compound; space group; case; observed; theory; remark; result
AlGa4NP4; P1; -1.6% biaxial strain in the (001) plane; -; DFT (PBEsol); -; "hole effective mass m_h* harmonically averaged over directions 0.327 mₑ; strain energy 5.492 meV atom⁻¹; mean in-plane stress σ_∥ (positive = tensile) -3.072 GPa"
ferberite (FeO4W); -; +1.5% biaxial strain in the (001) plane; -; hybrid DFT (HSE06); -; magnetic moment 0.67 μ_B/atom
BeTe; F-43m; +1.2% uniaxial strain along [110]; unstrained BeTe (F-43m): band gap = 2.8 eV; DFT (PBEsol); -; calculated bandgap energy 1.71 eV
Ag2CuNTe4; I-42m; -; -; HSEsol; doubtful: it includes the strain energy of another functional's geometry; energy relative to the I-4 ordering 93.35 meV atom⁻¹
CoCu2Ni; P-6m2; -; -; DFT (r2SCAN); -; "average DOS within approximately ±0.2 eV of the Fermi level 0.601 states/eV per atom; spin polarization P close to the Fermi level -20.96 %; maximum local spin moment 1.864 Bohr magnetons"
Ag2Al5Cu; Cmmm; -1.5% biaxial strain in the (010) plane; -; DFT (r2SCAN); -; "distance from Al to its farthest first-shell neighbor 2.876 Å; lattice strain Δd/d_0 of the (010) planes 1.029 %"
PbTe; P63/mmc; +2% uniaxial strain along [0001]; -; GFN1-xTB (tight binding); -; "strain energy 2.224 meV atom⁻¹; uniaxial tensile stress (negative in compression) 1.231 GPa"
PtNi5; P-62m; -; -; MS-B86bl; -; calculated bandgap energy 0.00 eV
ScTiP2; P4/mmm; -; -; DFT (r2SCAN); -; volume per atom 17.0 Å^3/atom
Ag2Al5Cu2Ni; Cm; -; -; DFT (r2SCAN); -; calculated bandgap energy 0.00 eV
Co2Fe5NiPt2; P4mm; -1.2% biaxial strain in the (100) plane; -; DFT (PBEsol); -; volume per atom 11.8 Å^3/atom
CuMgRuTa; F-43m; -; -; MACE-MPA-0 (machine-learned potential); -; softest optical mode frequency at q = 0 (negative if unstable) 126.9 cm-1
CoGaNi2; P4/mmm; -; -; DFT (LDA); -; softest optical mode frequency at q = 0 (negative if unstable) 166.3 cm-1
Au3Mn; Pm-3m; -; -; revTPSS; not the ground state; magnetic moment 1.12 μ_B/atom
Ba2Lu4O9Sr; R32; at 5 GPa; -; DFT (PBEsol); -; hole effective mass m_h* harmonically averaged over directions 0.982 mₑ
Co3Mo3Nb; P-6m2; -; -; DFT (r2SCAN); -; calculated bandgap energy 0.00 eV